transition-state theory on r2SCAN+rVV10 run on clean tungsten (110) surface, HfCl4 adsorbed on a full inhibitor layer of tris(dimethylamino)(methyl)silane (bound by SiMe(NMe2)3 → SiC5H15N2* + C2H6N*; 1.3 per nm²), less one molecule per cell,, 1.48 nm² surface unit cell, gas-phase pressure of 10 Pa (remark: not checked against measurements; with estimated vibrations) finished: log10 of the equilibrium fractional coverage by the intact molecule, ignoring reactions (250 °C) = 0.0
HSE06 run on InGaZnO4 in P2/m, Sn on Ga's site next to Zn on Ga's site, with its cations ordered, in its lowest form at each charge (remark: the supercell may bias an open shell's anisotropy; not checked against measurements) finished: transition level above the valence band top at a hydrostatic volume change of -1.5% (+1/0) = 0.168 eV, transition level above the valence band top at a hydrostatic volume change of +1.5% (+1/0) = 0.273 eV, transition level above the valence band top at -2% biaxial strain in the (001) plane (+1/0) = 0.287 eV, transition level above the valence band top at +2% biaxial strain in the (001) plane (+1/0) = 0.153 eV, transition level above the valence band top at -1% strain under uniaxial stress along [100] (+1/0) = 0.228 eV, transition level above the valence band top at +1% strain under uniaxial stress along [100] (+1/0) = 0.213 eV
transition-state theory on RPBE//r2SCAN+rVV10 run on Ta(110) with a terrace Cl density of 3.3 per nm², etch step *TaO + *Cl → TaOCl(g) (the Ta is an adatom, and takes Cl from the terrace), surface unit cell of 1.23 nm² (remark: not checked against measurements; a higher saddle may lie on the way; the products lie above the transition state) finished: log10 of the rate constant of crossing the barrier in s⁻¹ (25 °C) = 6.8, log10 of the rate constant of crossing the barrier in s⁻¹ (250 °C) = 9.4, log10 of the rate constant of crossing the barrier in s⁻¹ (600 °C) = 10.7
PBEsol on HSE06 geometries run on diamond cubic silicon in Fd-3m, iridium interstitial, charge state 0, total spin 1/2, point group approx. Cs finished: net spin on all the Ir atoms = 0.09 electrons, net spin on all the Si atoms = 0.91 electrons
CCSD(T)//ωB97X-D3(BJ) run on gas-phase ion-pair formation e⁻ + GaMeCl → GaCl⁻ + CH3⁺ + e⁻ (remark: not checked against measurements) finished: thermochemical threshold energy at 0 K = 10.43 eV
CCSD(T)//PBE0-D3(BJ) run on gas-phase reaction InMe2(NHtBu) → InMe2(NH2) + Me2C=CH2 (remark: not checked against measurements) finished: reaction enthalpy at 298 K = 64.5 kJ/mol
CCSD(T)//ωB97X-D3(BJ) run on the gas-phase dissociative electron attachment e⁻ + [InH3]2 → InH3⁻ + InH3 (remark: not checked against measurements) finished: thermochemical threshold energy at 0 K = 0.39 eV
rev-vdW-DF2 run on reaction AlCl* → Al* + Cl* on the Al/Ir-terminated IrAl(110) surface (remark: this method missed its lab check) finished: activation barrier from the adsorbed reactant = 1.14 eV, energy of the transition state relative to the gas-phase reactant = -2.19 eV
LAK on r2SCAN geometries run on amorphous indium-zinc oxide (1:3 In:Zn), Zn atom (bonded to 4 O; 2.39 Å from the defect) at interstitial H (charge +1; as a hydroxyl; nearest metals Zn at 2.4 Å, Zn at 2.4 Å, Zn at 2.4 Å, In at 2.5 Å and In at 2.7 Å) (remark: such values missed their lab check; a learned potential made the glass; the sign means little, as η is near 1) finished: quadrupole coupling C_Q of ⁶⁷Zn = -22.9 MHz
binary-encounter-Bethe (BEB) theory on Hartree-Fock orbitals with an ωB97M-V threshold run on gaseous S(OMe)2, name: dimethoxosulfur (remark: not checked against measurements) finished: electron-impact ionization rate coefficient (Maxwellian electrons, kT = 2 eV) = 3.2e-16 m³/s, electron-impact ionization rate coefficient (Maxwellian electrons, kT = 3 eV) = 2.2e-15 m³/s, electron-impact ionization rate coefficient (Maxwellian electrons, kT = 5 eV) = 1.4e-14 m³/s, electron-impact ionization rate coefficient (Maxwellian electrons, kT = 10 eV) = 7.3e-14 m³/s
PW6B95-D3(BJ)//ωB97X-D3(BJ) (ωB97X-V for some structures) run on the gas-phase oxidative addition Ru(PhEt) + NH3 → RuH(PhEt)(NH2), PhEt: ethylbenzene (remark: the same calculation in ωB97M-V missed its lab check on transition metals' reaction enthalpies) finished: reaction enthalpy at 298 K = -158.6 kJ/mol
r2SCAN run on cubic yttrium oxide in Ia-3, yttrium-site hafnium, most stable configuration of each charge state (remark: its two charges lie on unlike sites or axes; not checked against measurements) finished: transition level above valence band (+1/0) = 4.39 eV, pressure coefficient of the transition level's height above the valence band (+1/0) = 18 meV/GPa, pressure coefficient of the transition level's depth below the conduction band (+1/0) = 9 meV/GPa
CCSD(T)//ωB97M-V run on the gas-phase reaction ScCl3 + H2O → ScCl2(OH) + HCl (remark: not checked against measurements; the saddle lies below the separated products; the reactants first form a complex; a lower saddle may have been missed; the barrier from the reactants' complex may be much higher) finished: activation enthalpy at 298 K (one step, from separated reactants) = -35.9 kJ/mol
ωB97M-V//ωB97X-D3(BJ) run on gas-phase dissociation AlMe2(NiPr2)⁺ → AlMe2⁺ + NiPr2 (remark: not checked against measurements) finished: dissociation energy at 0 K = 2.84 eV
LDA on rescaled PBEsol geometries run on RuAl in Pm-3m, (2 2 -1) surface, unreconstructed, vicinal to (110), lowest-energy edge termination in PBEsol at midway chemical potentials, whose least coordinated atom is Al with 7 neighbours, with 0.5 more Al atoms per period than the crystal and its terraces would have (remark: not checked against measurements) finished: surface energy (chemical potentials midway between the pure elements' limits) = 2.57 J/m2
ωB97M-V/SMD//B3LYP-D4 run on second transition state in the aqueous oxidation of the Ga-As bond of Ga(OH)2(H2O)-AsH2 (a cluster model of GaAs) by H2O2 with H3O⁺, 3 further explicit waters, etchant at 1 mol/L, its parts already together, multistep oxidation; at this point: 2 H transfers finished: Ga-As Wiberg bond order (bond to the leaving group) = 0.76, intrinsic atomic orbital charge on the central Ga = 1.19 e, intrinsic atomic orbital charge on the leaving As = 0.89 e